Computed values

At the PBEsol level, hcp Zn (-1.2% biaxial strain in the (0001) plane) shows an intrinsic resistivity at 300 K of 4.8 μΩ·cm. As measured, unstrained Zn (cph, P63/mmc) has a resistivity of 5.9 μΩ cm.